Simulation summary

Task: estimate the r2SCAN result for Lu2O2Se (space group P6_3/mmc).
Answer: electronic band gap at the r2SCAN level without SOC 2.46 eV

Task: estimate the r2SCAN result for LaCu4Ga (space group F-43m).
Answer: electronic band gap at the r2SCAN level without SOC 0.13 eV

Task: estimate the r2SCAN result for C12H10O2S2 (space group P2_1/c).
Answer: electronic band gap at the r2SCAN level without SOC 3.07 eV

Q: What does r2SCAN give for CaMgSe2 (space group Cmcm)?
A: The electronic band gap at the r2SCAN level without SOC is 2.98 eV.

Q: What does r2SCAN give for C8H12Ag2FeN4O2S2 (space group P2_1/c)?
A: The electronic band gap at the r2SCAN level without SOC is 1.83 eV.

Task: estimate the r2SCAN result for Na2CaMg(PO4)2 (space group P21/c).
Answer: electronic band gap at the r2SCAN level without SOC 6.12 eV

Q: What does r2SCAN give for Rb3CaMg2F9 (space group P-3m1)?
A: The electronic band gap at the r2SCAN level without SOC is 8.07 eV.

Task: estimate the r2SCAN result for RbLiBaCl4 (space group P2_1/m).
Answer: electronic band gap at the r2SCAN level without SOC 5.75 eV

Q: What does r2SCAN give for corundum-type Mg4Nb2O9?
A: The electronic band gap at the r2SCAN level without SOC is 4.16 eV.

Task: estimate the r2SCAN result for LiAg2IBr6 (space group P1).
Answer: electronic band gap at the r2SCAN level without SOC 0.84 eV

Q: What does r2SCAN give for Fr3AgF4 (space group Immm)?
A: The electronic band gap at the r2SCAN level without SOC is 2.43 eV.

Task: estimate the r2SCAN result for HfSn(PO4)2 (space group C2/m).
Answer: electronic band gap at the r2SCAN level without SOC 4.28 eV

Q: What does r2SCAN give for CeAg2HgCl8 (space group P2/m)?
A: The electronic band gap at the r2SCAN level without SOC is 0.78 eV.

Task: estimate the r2SCAN result for Ra3CaPb2O6 (space group P-3m1).
Answer: electronic band gap at the r2SCAN level without SOC 2.60 eV

Task: estimate the r2SCAN result for Ba2P2O7 (space group Amm2).
Answer: electronic band gap at the r2SCAN level without SOC 5.22 eV

Task: estimate the r2SCAN result for LiSbBr6 (space group C2/m).
Answer: electronic band gap at the r2SCAN level without SOC 0.86 eV

Task: estimate the r2SCAN result for K4BeO3 (space group P-1).
Answer: electronic band gap at the r2SCAN level without SOC 2.57 eV

Q: What does r2SCAN give for Sr2InNbO6 (space group Fm-3m)?
A: The electronic band gap at the r2SCAN level without SOC is 4.17 eV.

Q: What does r2SCAN give for RbNaCdSe2 (space group P3m1)?
A: The electronic band gap at the r2SCAN level without SOC is 1.17 eV.

Task: estimate the r2SCAN result for C15H12AgF3N4O3S (space group P-1).
Answer: electronic band gap at the r2SCAN level without SOC 3.17 eV

Task: estimate the r2SCAN result for Li2Sc2ZrSe6 (space group C2/m).
Answer: electronic band gap at the r2SCAN level without SOC 1.17 eV

Task: estimate the r2SCAN result for C18H12N2O6 (space group P-1).
Answer: electronic band gap at the r2SCAN level without SOC 2.20 eV

Q: What does r2SCAN give for KC3O3 (space group Fddd)?
A: The electronic band gap at the r2SCAN level without SOC is 1.35 eV.

Q: What does r2SCAN give for Ag2CdGeCl6 (space group R3)?
A: The electronic band gap at the r2SCAN level without SOC is 2.89 eV.